{"formula": "Ga2Al4N3As3", "sg": "P3m1", "xc": "PBEsol", "N(E) within ~0.4 eV of E_F [states/eV per atom]": 0.109}